r2SCAN predicts that CaAg2Se4 in I41/a (at 2 GPa) has a calculated band-gap energy of 0.00 eV.

HSE06 predicts that CoNi₂Al in P4/mmm, no. 123 (using the CoNi₂Ga cell parameters) has a calculated band-gap energy of 0.00 eV.

PBEsol predicts that rhodochrosite (MnCO3) in R-3c (-1% uniaxial strain along [0001]) has a calculated band-gap energy of 2.04 eV.

rSCAN predicts that Pd₃Te₈ in R3̄, no. 148 (uniaxial [0001] strain of +1.6%) has a calculated band-gap energy of 0.00 eV.

PBEsol+D3 gives low cristobalite (silica) (sheared by +4.5% between the [001] and [110] axes) a calculated band-gap energy of 5.68 eV. When unstrained SiO2 (phase not stated) is measured, the band gap is 9.0 eV (300 K).

rVV10 predicts that C₁₈H₁₆Cl₂N₄Pd in P1̄, no. 2 (P = 1.5 GPa) has a calculated band-gap energy of 2.30 eV.

HSE06 gives ZrAg₃S₄ in P4̄3m, no. 215 a calculated band-gap energy of 0.00 eV.

B3PW91 gives Hf2Zr2Se7Te in Pm (+1.5% uniaxial strain along [100]) a calculated band-gap energy of 0.88 eV.

HSE06 gives Pb₂Zr₃O₈ in C2/m, no. 12 (+1% equibiaxial strain in (010)) a calculated band-gap energy of 4.57 eV.

HSE06 predicts that Mn₃Sn in Fm3̄m, no. 225 (remark: not the ground state) has a calculated band-gap energy of 0.00 eV. Experimentally, Mn3Sn (P63/mmc) has a band gap of 0 eV (a metal, no gap).

PBEsol predicts that Zr₃SiO in Cmcm, no. 63 has a calculated band-gap energy of 0.00 eV.

HSE06 predicts that Ga₃Al₃P₄N₂ in P3m1, no. 156 has a calculated band-gap energy of 0.63 eV.

PBEsol predicts that Li2CdGe in Fm-3m has a calculated band-gap energy of 0.00 eV.

SOGGA predicts that Ti₃MoSi₄ in Pmmm, no. 47 (-1.5% equibiaxial strain in (001)) has a calculated band-gap energy of 0.00 eV.

r2SCAN predicts that Zn4C in Pm-3m has a calculated band-gap energy of 0.00 eV.

r2SCAN gives CsGaCl₃ in Fm3̄m, no. 225 a calculated band-gap energy of 2.03 eV.

vdW-DF-C09 predicts that La4Rh2Cu3Au in Cm (+1% biaxial strain in the (001) plane) has a calculated band-gap energy of 0.00 eV.

HSE06 predicts that Pb₄SnSTe₄ in I4/mmm, no. 139 has a calculated band-gap energy of 0.66 eV.

r2SCAN gives Al₂GeSe in I4̄2d, no. 122 (-0.8% equibiaxial strain in (001)) a calculated band-gap energy of 1.47 eV.

BEEF-vdW gives CoAu₅In₂Bi₂ in P3m1, no. 156 (P = 0.5 GPa) a calculated band-gap energy of 0.00 eV.

GW (G0W0 from HSE06) gives KAgHgS2 in C2/m (+1.5% biaxial strain in the (010) plane) a calculated band-gap energy of 1.50 eV.

PBEsol+DMFT gives WHf₂VO₈ in P2/m, no. 10 (using the WTi₂VO₈ cell parameters) a calculated band-gap energy of 0.00 eV.

PBEsol predicts that ZrTi₂N₃ in I4/mmm, no. 139 (uniaxial [110] strain of -2.25%) has a calculated band-gap energy of 0.00 eV.

rev-vdW-DF2 gives HfSeTe in P2₁/m, no. 11 a calculated band-gap energy of 0.00 eV.